compound; symmetry; case; method; work function Φ [eV]
NiRh₄Zn (010) surface; C2/m, #12; 7.9 Å thick layer; r2SCAN meta-GGA; 4.23
La2Ir2Cu; Immm; (100) surface, 8.6 Å film; HSE06 hybrid DFT; 2.86
Al₃Ca₂ (100) surface; Fdd2, #43; 7.6 Å thick layer; HSE06 hybrid DFT; 3.02
ordered Sc₂In₀.₅Al₀.₅ (112̄0) surface; P6̄m2, #187; 7.4 Å thick layer; r2SCAN meta-GGA; 3.87